compound; space group; system; method; remark; work function [eV]; expt.
Ba5 Mg1 (110); P4/mmm; slab thickness = 9.2 Å; r²SCAN; -; 2.35; -
Ag1 Cu1 Sc4 (110); P4/mmm; slab thickness = 4.6 Å; r2SCAN+D3(BJ); -; 3.27; -
Pd2 S2 Y7 (010); Imm2; slab thickness = 14.9 Å; GGA-PBEsol; -; 3.74; -
Nb1 Ni1 P1 Zr1 (010); P21/m; slab thickness = 8.9 Å; r²SCAN; -; 3.78; -
Ir1 Ni2 Sc4 (0001); R-3m; slab thickness = 7.2 Å; mBEEF; -; 2.73; -
Hf1 Rh1 Sc1 Zn1 (110); P4mm; slab thickness = 9.1 Å; r2SCAN+SOC; -; 3.96; -
Br6 Mn1 Rb1 V1 (11-20); P312; slab thickness = 13.3 Å; vdW-DF-cx; doubtful; 5.42; -
SrMg2PtGe; I4mm; (100) surface, 8.8 Å film; r2SCAN+SOC; -; 3.43; -
As1 La1 Pt1 (11-20); P-6m2; slab thickness = 6.5 Å; N12; -; 3.27; -
LaSb2; P4/nmm; (100) surface, 9.0 Å film; GGA-PBEsol; -; 3.22; -
Cu1 Mg4 Pd5 (101); P4/mmm; slab thickness = 12.3 Å; HSE12; -; 3.62; -
Ru4 Ta5 W1 (110); P4/mmm; slab thickness = 9.0 Å; r²SCAN; -; 4.64; -
Hf2VS4Te2; -; neutral S vacancy (next to 1 Hf and 2 V) in a sheet, 27-atom cell; HSE; -; 5.69; -
Mg3 Si2; -; (100)-oriented slab, approximately 8 Å thick; PBEsol+D3(BJ); -; 3.86; -
ruthenium dioxide (RuO2); C2/m; (001) surface, slab thickness = 10.8 Å; GGA-PBEsol; -; 5.45; RuO2 (tetragonal, P42/mnm): work function 5.2 eV
Mg1 O4 Ru1 (001); P2/c; slab thickness = 10.1 Å; AM05; -; 5.48; -
CuP2; P21/c; (001) surface, 3.4 Å film; GGA-PBEsol; -; 5.27; -
Al4 Pt2 Ru1 (11-20); R-3m; slab thickness = 10.5 Å; HSE12s+SOC; -; 4.91; -
Ir1 Te6 V2 (010); C2/m; slab thickness = 4.0 Å; GGA-PBEsol; -; 4.92; -
Al2 Ge2 Nd1 (11-20); P-3m1; slab thickness = 4.2 Å; PBEsol+SOC; doubtful; 3.90; -
Au1 Pd2 Pt1 (11-20); C2/m; slab thickness = 8.3 Å; r²SCAN; -; 5.03; -
Nb5 W3 (110); P4/mmm; slab thickness = 11.4 Å; r2SCAN+SOC; -; 4.64; -
MgZnBi; -; sheet; r²SCAN; doubtful; 3.96; -
Al3 Ni4 Zn1 (110); P4/mmm; slab thickness = 4.0 Å; AM05; -; 4.39; -